## rhombohedral AgAuF6 in R-3, no. 148
HSE results
calculated energy band gap: 1.38 eV

## weberite-type Nd3NbO7 in Cmcm, no. 63
HSE results
crystal density: 6.75 g/cc
formation energy with respect to competing phases: 12 meV atom⁻¹

## tetragonal LuFe4Al8 in I4/mmm, no. 139
r²SCAN results
volumetric elastic modulus: 122 GPa
modulus of rigidity (G): 90 GPa
Young modulus: 217 GPa

## trigonal CsNaTl2Be2F8 in P3m1, no. 156
HSE results
mean atomic volume: 16.6 Å³ per atom

## tetragonal Nd3MgRu2 in P4/mmm, no. 123
GGA-PBE results
bulk modulus K: 56 GPa

## cubic RbBiF6 in Fm-3m, no. 225
PBE0 results
formation energy per atom: -2.28 eV atom⁻¹

## orthorhombic EuRh2In in Cmcm, no. 63
GGA-PBE results
net magnetization: 1.64 μB/atom

## triclinic HfTeO5 in P-1, no. 2
r2SCAN+D3 results
net magnetization: 0.00 μB/atom

## monoclinic BiPtTe5Br3 in Cc, no. 9
HSE results
calculated lowest direct bandgap: 1.41 eV

## SiIF5 in Cm
r2SCAN+D4 results
calculated energy band gap: 2.40 eV

## La3Cu3As4 in I-43d
r2SCAN+rVV10 results
mean atomic volume: 20.7 Å³ per atom

## tetragonal K2PdF4 in P4/mmm, no. 123
r²SCAN results
net magnetization: 0.00 μB/atom